First-principles data

r²SCAN run on PdRuYLa (space group F-43m, cubic) finished: interband ε2 (0.5 eV) = 71, interband ε2 (0.75 eV) = 52, interband ε2 (1 eV) = 48, interband ε2 (1.25 eV) = 31, interband ε2 (1.5 eV) = 25, interband ε2 (2 eV) = 17
r²SCAN run on RhTi2Si2 (space group P4/mbm, tetragonal) finished: interband ε2 (3 eV) = 15, interband ε2 (5 eV) = 8.3
r²SCAN run on Ag2Ca6Sr (space group C2/m, monoclinic) finished: interband ε2 (3 eV) = 1.9, interband ε2 (5 eV) = 2.5
r²SCAN run on InAu4CuMg2 (space group R-3m, rhombohedral) finished: interband ε2 (3 eV) = 5.8, interband ε2 (5 eV) = 3.6
r²SCAN run on PtMg2LaGe (space group I4mm, tetragonal) finished: interband ε2 (3 eV) = 11, interband ε2 (5 eV) = 7.3
r²SCAN run on CaRuSi2 (space group P21/m) finished: interband ε2 (3 eV) = 13, interband ε2 (5 eV) = 8.1
r²SCAN run on Ni2CuSe4 (space group Fd-3m, cubic) finished: interband ε2 (3 eV) = 9.0, interband ε2 (5 eV) = 3.6
r²SCAN run on CuCaSi2 (space group Cmcm, orthorhombic) finished: interband ε2 (3 eV) = 15, interband ε2 (5 eV) = 8.7
r²SCAN run on CoMn2 (space group I4/mmm, tetragonal) finished: interband ε2 (3 eV) = 19, interband ε2 (5 eV) = 7.9
r²SCAN run on Mo4NbTa (space group Cmmm, orthorhombic) finished: interband ε2 (0.5 eV) = 44, interband ε2 (0.75 eV) = 43, interband ε2 (1 eV) = 44, interband ε2 (1.25 eV) = 37, interband ε2 (1.5 eV) = 31, interband ε2 (2 eV) = 25
r²SCAN run on YSc2Ag (space group Pnma) finished: interband ε2 (0.5 eV) = 61, interband ε2 (0.75 eV) = 42, interband ε2 (1 eV) = 40, interband ε2 (1.25 eV) = 29, interband ε2 (1.5 eV) = 24, interband ε2 (2 eV) = 18
r²SCAN run on AuCu4Tb (space group F-43m, cubic) finished: interband ε2 (0.5 eV) = 165, interband ε2 (0.75 eV) = 54, interband ε2 (1 eV) = 25, interband ε2 (1.25 eV) = 7.6, interband ε2 (1.5 eV) = 6.3, interband ε2 (2 eV) = 12